Fr$_{2}$HfF$_{6}$ (P$\bar{3}$m1)
functional: PBEsol
effective mass of electrons: 0.41 m₀

In2TeSe (R3m)
functional: r2SCAN+D3(BJ)
effective mass of electrons: 0.10 m₀

NaTlInNbTe$_{4}$ (I222)
functional: TASK
remark: doubtful
effective mass of electrons: 0.91 m₀

KRbSiF$_{2}$Cl$_{4}$ (Cm)
functional: vdW-DF3-opt1
effective mass of electrons: 0.60 m₀

LuGaTe3 (Cmc21)
functional: BEEF-vdW
effective mass of electrons: 0.30 m₀

Ca3Ta2O8 (C2/m)
functional: PBEsol
remark: doubtful: two programs disagree under PBEsol
effective mass of electrons: 0.49 m₀

Li$_{2}$AgSO$_{4}$F (P$\bar{4}$2m)
functional: r2SCAN
effective mass of electrons: 0.54 m₀

Cd$_{3}$HgZn$_{2}$Te$_{6}$ (Cm)
functional: PBEsol
effective mass of electrons: 0.04 m₀

Ga$_{6}$AlP$_{5}$As$_{2}$ (R3m)
functional: r2SCAN
remark: doubtful
effective mass of electrons: 0.29 m₀

ordered Sn$_{0.25}$Si$_{0.75}$O$_{2}$ (Pmmm)
functional: LDA
effective mass of electrons: 0.38 m₀

KLi2F3 (I4/mmm)
functional: PBEsol
effective mass of electrons: 0.62 m₀

Be$_{2}$CuInS$_{4}$ (I$\bar{4}$2m)
functional: MVS
effective mass of electrons: 0.34 m₀